DFT results

According to MACE-MPA-0 (machine-learned potential), ordered SnS0.8Se0.2 (Immm) has a lowest optical phonon at the zone centre (negative if imaginary) of -80.20 cm⁻¹.